Simulation summary

Compound & System & Method & Remark & Core-level In 3d binding-energy shift (relative to its element's mean in the defect-free film) [eV] \\
\hline
non-crystalline InGaZnO4 & In atom (with a share of the trapped electrons; neighbours O at 2.17, 2.21, 2.25 and 2.27 Å; nearest metal Ga at 2.74 Å; 1.7 Å from the defect) at an O vacancy (charge 0; the missing O was bonded to 1 In, 1 Ga and 2 Zn; nearest metals In at 1.7 Å, Ga at 1.7 Å, Zn at 2.4 Å, Zn at 2.8 Å and In at 3.6 Å) & r2SCAN ΔSCF & not checked against measurements; a learned potential made the glass & -0.10 \\